DFT results

compound, system, functional, remark, result
gas-phase insertion TS for NiCl2 + SiHCl → Ni(SiHCl2)Cl, singlet path, ωB97X-D3(BJ), spin-contaminated, magnitude of the imaginary wavenumber 74 1/cm; nickel–hydrogen interatomic distance for the additional bond joining the reactants 1.63 Å; Mayer bond order of the extra nickel–hydrogen bond connecting the two reactant fragments 0.32; Hirshfeld group charge Q of the atoms originating from the first reactant -0.25 e; absolute net spin population of the first-reactant fragment 0.79
Pt(MeCp)Me3 adsorbed on bare GaAs(110), "coverage 0.74 per nm², intact", HSE06-D3//r2SCAN+rVV10, "the same calculation in r2SCAN+rVV10 missed its lab check; partly dissociated, with a bond stretched by over 18%", ΔE_ads (negative means binding) -1.31 eV
clean SrO-terminated tetragonal SrTiO3(001) surface after substitution of 5.0 O nm⁻² by 2 Br each, "reaction O(surface) + 2 HBr(g) → 2 Br(surface) + H2O(g), 1.21 nm² cell", RPBE//r2SCAN+rVV10, "not checked against measurements; a rebuilt layer, which a real surface needn't reach", ΔEr averaged over coverage from 0 to this value -2.10 eV; average reaction energy from 2.5 per nm² to this coverage -1.33 eV
amorphous oxide of In and Ga in the atomic ratio 2:1, "In atom (with a share of the trapped electrons; neighbours O at 2.07, 2.12 and 2.22 Å; nearest metal In at 2.86 Å; 3.28 Å from the defect) at interstitial H (charge -1; as a hydroxyl; nearest metals In at 2.6 Å, In at 2.6 Å, In at 2.8 Å, In at 2.9 Å and In at 3.3 Å)", HSE06 ΔSCF on r2SCAN geometries, "not checked against measurements; a learned potential made the glass; metals trap two of the electrons, and in HSE06 such forms are almost never as stable as charge +1; without the cell's charged background, about 0.2 eV higher per unit of positive charge", core-electron binding energy shift ΔCEBE of In 3d from the In mean in the defect-free film -0.58 eV